Simulation summary

Ca3SrSe4 (P4/mmm, no. 123) by r²SCAN => r2SCAN band gap without spin-orbit coupling 2.52 eV
Cu2Pd5Ti (I4/mmm, no. 139) by r²SCAN => volume-specific absorption cross-section σ_abs/V of a small sphere in H₂O (400–700 nm) 10 μm²/μm³, volume-specific absorption cross-section σ_abs/V of a small sphere in H₂O (700–1350 nm) 2.6 μm²/μm³
Hf2BiAs (P63/mmc) by r²SCAN => volume-specific absorption cross-section σ_abs/V of a small sphere in H₂O (400–700 nm) 11 μm²/μm³, volume-specific absorption cross-section σ_abs/V of a small sphere in H₂O (700–1350 nm) 6.0 μm²/μm³
Al4NiTb (Cmcm, no. 63) by r²SCAN => product of resistivity and electron mean free path along the least favourable axis 31.9 ×10⁻¹⁶ Ω m²
Cs2LiV3F12 (R-3) by r²SCAN+U => d_NN(V–F) 1.88 angstrom, d_NN(Li–F) 2.04 angstrom, d_NN(Cs–F) 3.12 angstrom
In2Ag2SeS3 (C2, no. 5) by r²SCAN+rVV10 shifted to the HSE06 gap => refractive index (589 nm, nearly ⊥ bc plane) 2.65, n_b(589 nm) 2.76, n (λ = 589 nm, E at 4° to c) 2.78
V3CrMg2O8 (R-3, no. 148) by HSE => calculated E_g^dir 2.95 eV
EuRb2F6 (P-3m1, no. 164) by HSE => calculated E_g^dir 2.02 eV
Zr2ON2 (P1, no. 1) by r²SCAN + SOC => r2SCAN-calculated gap including spin-orbit effects 2.07 eV
CdMg3Se4 (P-43m, no. 215) by HSE => calculated electronic band gap 3.03 eV
SrCo2(AsO4)2 (R-3) by r²SCAN+U => opposite-spin valence band edge below the VBM 0.26 eV, energy of the other spin channel's band edge above the conduction band minimum 0.19 eV
InAuPdMg (F-43m, no. 216) by r²SCAN => optical reflectivity R at 450 nm 53 %, optical reflectivity R at 550 nm 38 %, optical reflectivity R at 633 nm 66 %, optical reflectivity R at 650 nm 73 %
Al4PtRhY2 (Amm2, no. 38) by r²SCAN => Y-4d N(E_F) per eV per Y atom 0.88, Rh-4d N(E_F) per eV per Rh atom 0.36, Pt-5d N(E_F) per eV per Pt atom 0.17, Al-3p N(E_F) per eV per Al atom 0.42
AmFeSr2O6 (Fm-3m, no. 225) by r²SCAN+U => m*_DOS (electrons) 2.4 mₑ, 300 K effective density of conduction-band states N_C 9.6e+19 cm^-3, E(next same-spin CB) − E(lowest CB) 0.94 eV, energy separation to the opposite-spin conduction band minimum 1.12 eV, m_h 2.2 mₑ, m*_DOS,h 3.4 mₑ
LaMgSn2 (P4/mmm), 119Sn Mössbauer spectrum by r²SCAN => Sn IS vs. CaSnO3 or SnO2 2.29 mm/s, quadrupole splitting ΔE_Q of Sn 1.75 mm/s, V_zz at the Sn nucleus 18.3 ×10²¹ V/m², η_Q(Sn) 0.98
Au4InP10 (R3m) by r²SCAN => mean Au Bader volume 22.8 Å^3, mean In Bader volume 17.9 Å^3, mean P Bader volume 18.2 Å^3
GaCuIrBa (R3m, no. 160) by r²SCAN => DOS at the Fermi level 0.54 per eV per atom
CoNiZnSn (F-43m), 119Sn Mössbauer spectrum by r²SCAN => Sn IS vs. CaSnO3 or SnO2 1.28 mm/s, quadrupole splitting ΔE_Q of Sn 0.00 mm/s
Zn11AuSr (C2/m, no. 12) by r²SCAN => mean Bader effective charge Q_B of Sr 1.32 e, mean Bader effective charge Q_B of Au -1.02 e, mean Bader effective charge Q_B of Zn -0.03 e
Cu5Zr3 (P4/mmm, no. 123) by r²SCAN => calculated electronic band gap 0.00 eV
InGd (P4/mmm, no. 123) by r²SCAN => volume-specific absorption cross-section σ_abs/V of a small sphere in H₂O (400–700 nm) 16 μm²/μm³, volume-specific absorption cross-section σ_abs/V of a small sphere in H₂O (700–1350 nm) 6.8 μm²/μm³
Eu3S2F4 (I4/mmm, no. 139) by r²SCAN => mean Eu Bader volume 16.4 Å^3, mean S Bader volume 26.0 Å^3, mean F Bader volume 13.2 Å^3
Zn4ScY (Immm, no. 71) by r²SCAN => imaginary part of the interband dielectric function at 0.5 eV 57, imaginary part of the interband dielectric function at 0.75 eV 36, imaginary part of the interband dielectric function at 1 eV 20, imaginary part of the interband dielectric function at 1.25 eV 17, imaginary part of the interband dielectric function at 1.5 eV 17, imaginary part of the interband dielectric function at 2 eV 11
CuPtMg2 (I-4m2, no. 119) by r²SCAN => intraband plasma frequency 7.22 eV, root-mean-square Fermi velocity 9.56 ×10⁵ m/s, figure of merit ρ_0λ 9.26 ×10⁻¹⁶ Ω m², ω_p,min 6.97 eV, maximum Drude plasma frequency 7.69 eV, resistivity scaling figure of merit ρλ for the best axis 7.64 ×10⁻¹⁶ Ω m²
C8H7NO4 (P2_1/c, no. 14) by r²SCAN+rVV10 => V_zz at the N nucleus -2.56 ×10²¹ V/m², η_Q(N) 0.01, N quadrupolar coupling constant C_Q (absolute value) 1.26 MHz, highest ν_NQR(N) 0.953 MHz
Ni15NbSb4 (P4/mmm, no. 123) by r²SCAN => d_NN(Nb–Ni) 2.55 angstrom, d_NN(Ni–Ni) 2.55 angstrom, d_NN(Ni–Sb) 2.60 angstrom
MnWSrP2 (I-4m2, no. 119) by r²SCAN => reflectance trough wavelength 480 nm, R_min at the reflectivity dip 36 %
PtNi15Ge4 (P4/mmm, no. 123) by r²SCAN => bandgap calculated with spin–orbit coupling (SOC) 0.00 eV
USrBa2O6 (Fm-3m, no. 225) by r²SCAN => heat of formation -3.27 eV atom⁻¹ [experimental value: USrBa2O6 (perovskite type): formation enthalpy = -3257.3 kJ/mol, or -3.376 eV/atom (298.15 K, solution calorimetry)]
Mn3Si3O10 (C2/c, no. 15) by r²SCAN+U => mean atomic volume 11.8 A^3/atom
Al2Au4AgMg (R-3m, no. 166) by r²SCAN => d_NN(Mg–Au) 2.71 angstrom, d_NN(Au–Al) 2.74 angstrom, d_NN(Ag–Au) 2.81 angstrom
CrSb3P6O24 (R3, no. 146) by r²SCAN+U => m*_DOS (electrons) 0.70 mₑ, 300 K effective density of conduction-band states N_C 1.5e+19 cm^-3, E(next same-spin CB) − E(lowest CB) 0.77 eV, energy separation to the opposite-spin conduction band minimum 0.00 eV, m*_DOS,h 15 mₑ, N_v at 300 K 1.4e+21 cm^-3